Calculations on MoCl$_5$ on Si-terminated tetragonal MoSi$_2$(112) in the presence of preadsorbed iodine (5.6 × 10¹⁴ atoms/cm²) (lateral cell area: 1.24 nm²) with rev-vdW-DF2 (remark: this method missed its lab check on clean surfaces; the surface itself rearranges; the layer rearranges into a higher form than its reference, and a lower one may exist; the search may have missed a lower arrangement of the layer) yield an adsorption energy (negative values indicate binding) of -1.12 eV.
Calculations on an ordered monolayer of the thiol C11H25NS (R-SH → RS* + ½ H2, R = 11-aminoundecyl) on (111) face of bare platinum (3.75 molecules per square nanometre, with 1 in the computational cell) with BEEF-vdW on rev-vdW-DF2 geometries (remark: not checked against measurements) yield an energy of reaction per attached molecule starting from the unfunctionalised substrate and the gas (negative if downhill) of -1.93 eV and a bare-substrate work function of 5.91 eV.
Calculations on Al on In's site next to Mo on In's site in bixbyite In2O3 in Ia-3 (charge +2, spin 1/2, on the In site with 6 O at a mean 2.18 Å and the In site with 6 O at a mean 2.19 Å, about C1 symmetry, nucleus: In with 6 O at 2.11 to 2.27 Å, 3.34 Å from the atom with the most spin) with hybrid DFT (HSE06) yield a ¹¹⁵In nuclear quadrupole coupling constant of 136 MHz, an asymmetry parameter η of 0.52, an atomic spin population (Voronoi partitioning) of 0.010 electrons, a N$_s$↑ − N$_s$↓ in the atom's PAW sphere of 0.008 electrons, a site-projected net spin of p character (PAW sphere) of 0.004 electrons and an integrated d spin density inside the atomic PAW sphere of 0.001 electrons.
Calculations on Si_1 on Al(100) with RPBE (remark: the same calculation in r2SCAN+rVV10 missed its lab check on barriers; may be too low, as the atom has already sunk at this saddle) yield an E$_a$ for exchange with a surface atom of 0.404 eV.
With LAK on r²SCAN geometries, we obtain for an O atom (bonded to 3 Ga; 2.89 Å from the defect) (the higher in coupling of 2 such) at interstitial H (charge -1; as a hydroxyl; nearest metals Ga at 2.5 Å, Ga at 2.6 Å, Ga at 2.9 Å, Ga at 3.2 Å and Ga at 3.2 Å) in Ga$_2$O$_3$ in the amorphous state (remark: such values missed their lab check; a learned potential made the glass; it may ionize in a larger cell; metals trap two of the electrons) a ¹⁷O quadrupolar coupling constant C_Q of 5.52 MHz.
Calculations on an extra Mo atom in amorphous SiO2 of ordinary density, built by bond switching (mean over cells' lowest sites) with r²SCAN+rVV10 on r²SCAN geometries (remark: not checked against measurements; the glass is a bond-switching model; inside a band) yield a charge-state transition level (+2/+3) referenced to the VBM of -0.07 eV.
Calculations on the gas-phase dissociative ionization e⁻ + BMe2(dmp) → BMe(dmp)⁺ + CH3 + 2 e⁻ (dmp: 3-dimethylaminopropyl) with PBE0-D3(BJ)//ωB97X-D3(BJ) (remark: not checked against measurements) yield a minimum energy thermochemically required for the reaction at 0 K of 8.05 eV.
Calculations on an MFM capacitor at V = 0 (film: Pca21 ZrO$_2$ (001), both electrodes: W (110)) (8 cation planes thick, bcc W strained to fit the film, abrupt single-domain model, polarization counted from cubic fluorite, with 1 O added for each outermost cation at its top interface, polarized toward the top interface) with r²SCAN+rVV10 (remark: not checked against measurements) yield a P$_z$(film center)/P$_z$(bulk) of 93 %.
With DD-r²SCAN, we obtain for substitutional nickel on the gallium site in zinc blende GaP (spin-polarized, total moment 3 μB at charge state 0 and 2 μB at charge state -1) (remark: such barriers missed their lab check, and real ones can be far lower) a Marcus barrier for hole capture in charge state -1 of 0.15 eV.
Calculations on the gas-phase dissociation MnCp(C2Me2)(CO)⁻ → MnCp(C2Me2)⁻ + CO (C2Me2: 2-butyne) with ωB97M-V//ωB97X-D3(BJ) (remark: not checked against measurements; far from the other functionals; a ground state's spin is unsure; spin-contaminated) yield a reaction energy for dissociation at 0 K of 0.84 eV.
Calculations on a manganese interstitial defect in FeSi-type RuSi (chemical potentials referenced to the elemental phases) with hybrid DFT (HSE06) (remark: an unsure finite-size correction; a lower state may be missing; a hybrid suits this metal reservoir poorly; not checked against measurements) yield an E$_{form}$ (E$_F$ at midgap) of 4.91 eV, a q minimizing the formation energy E$_f$(q) at E$_F$ = E$_g$/2 above the VBM of 0.00 e, an energy of formation for net charge +2 with the electron chemical potential at the VBM of 4.32 eV, an energy of formation for net charge +1 with the electron chemical potential at the VBM of 4.60 eV, an energy of formation for net charge 0 with the electron chemical potential at the VBM of 4.91 eV and an energy of formation for net charge -1 with the electron chemical potential at the VBM of 5.54 eV.
Calculations on an H interstitial near the Si$_3$N$_4$/GaN(1-100) interface (d = 4.6 Å from interface 2 into a-Si$_3$N$_4$, bonding: 1 N (q = +1), 1 Si (q = -1)) with HISS (remark: one site in one model; one charge is only metastable; the same calculation in HSE06 missed its lab check) yield a trap energy E$_T$ − E$_V$ for the +1/0 transition, with respect to the GaN valence band of 6.67 eV and a trap energy E$_T$ − E$_V$ for the +1/-1 transition, with respect to the GaN valence band of 4.30 eV.